r²SCAN+U run on KMn2O4 (space group P-1, triclinic) finished: avg. Bader charge (K) = 0.87 e, avg. Bader charge (Mn) = 1.89 e, avg. Bader charge (O) = -1.16 e
DFT (r2SCAN) run on Ra2CmTaO6 (space group Fm-3m, cubic) finished: avg. Bader charge (Ra) = 1.62 e, average QTAIM charge on Cm = 2.07 e, avg. Bader charge (Ta) = 2.99 e, avg. Bader charge (O) = -1.38 e
r²SCAN+rVV10 run on Tl2SmP2S7 (space group C2/c, monoclinic) finished: avg. Bader charge (Tl) = 0.70 e, avg. Bader charge (Sm) = 1.97 e, avg. Bader charge (P) = 1.52 e, avg. Bader charge (S) = -0.91 e
r²SCAN+U run on FeV2O6 (space group P-1, triclinic) finished: avg. Bader charge (Fe) = 1.62 e, avg. Bader charge (V) = 2.32 e, avg. Bader charge (O) = -1.04 e
r²SCAN+rVV10 run on BaLaInS4 (space group P21/m, monoclinic) finished: avg. Bader charge (Ba) = 1.53 e, avg. Bader charge (La) = 1.94 e, avg. Bader charge (In) = 1.24 e, avg. Bader charge (S) = -1.18 e
DFT (r2SCAN) run on CoAuAl2 (space group P4/mmm, tetragonal) finished: avg. Bader charge (Co) = -1.83 e, avg. Bader charge (Au) = -1.80 e, avg. Bader charge (Al) = 1.82 e
DFT (r2SCAN) run on NbPd6Sn (space group P4/mmm, tetragonal) finished: avg. Bader charge (Nb) = 1.53 e, avg. Bader charge (Pd) = -0.38 e, avg. Bader charge (Sn) = 0.75 e
r²SCAN+rVV10 run on CsAgTeS3 (space group P21/c, monoclinic) finished: avg. Bader charge (Cs) = 0.82 e, avg. Bader charge (Ag) = 0.37 e, avg. Bader charge (Te) = 1.23 e, avg. Bader charge (S) = -0.81 e
r²SCAN+rVV10 run on Fr2KTlBr6 (space group Fm-3m, cubic) finished: avg. Bader charge (Fr) = 0.88 e, avg. Bader charge (K) = 0.82 e, avg. Bader charge (Tl) = 1.20 e, avg. Bader charge (Br) = -0.63 e
DFT (r2SCAN) run on Ca2CuN (space group Cmcm, orthorhombic) finished: avg. Bader charge (Ca) = 1.38 e, avg. Bader charge (Cu) = -0.76 e, avg. Bader charge (N) = -1.99 e
r²SCAN+rVV10 run on Rb2NaGaAs2 (space group Ibam) finished: avg. Bader charge (Rb) = 0.72 e, avg. Bader charge (Na) = 0.79 e, avg. Bader charge (Ga) = 0.61 e, avg. Bader charge (As) = -1.42 e
r²SCAN+rVV10 run on C12H16N2O5S (space group P-1, triclinic) finished: avg. Bader charge (C) = 0.28 e, avg. Bader charge (H) = 0.17 e, avg. Bader charge (O) = -1.31 e, avg. Bader charge (N) = -1.39 e, avg. Bader charge (S) = 3.22 e